DFT results

MgHgTeSe in R3m, #160, element: Mg; r²SCAN; mean screening shift of the Mg 2p3/2 core level: 1.09 eV